Simulation summary

compound & space group & system & method & remark & magnetic moment per atom [μB/atom] \\
\hline
Cs1 Gd4 Rb3 S8 & R-3m, rhombohedral & same cell size and shape as CsRb₃Gd₄Se₈ & HSE & - & 1.75 \\
americium disulfide & P2₁/m, monoclinic & - & PBEsol+SOC & not the ground state & 0.00 \\
Co1 Ni12 Sn3 & P4/mmm, tetragonal & - & optPBE-vdW & - & 0.28 \\
C1 Co2 Mg1 Rh1 & P4/mmm, tetragonal & (001) in-plane biaxial strain of +2.25%, no out-of-plane cell relaxation & r²SCAN & - & 0.47 \\
Ag1 Mn2 Sn1 Te4 & I-42m, tetragonal & same cell size and shape as Mn₂AgSnSe₄ & GGA-PBEsol & - & 0.00 \\
Ag1 Cr4 O8 Zn1 & F-43m, cubic & - & HSE & - & 0.79 \\
Mn2 Pb3 Se3 Te2 & R-3m, rhombohedral & - & r²SCAN & - & 1.00 \\
FeTlAl & I4mm & - & GGA-PBEsol & - & 0.40 \\